DFT results

When InCu2 (P63/mmc) is measured, the formation enthalpy is -24 kJ/mol (η). We ran MS-PBEl on η-InCu2 in P63/mmc and found that its formation energy per atom is 0.06 eV per atom.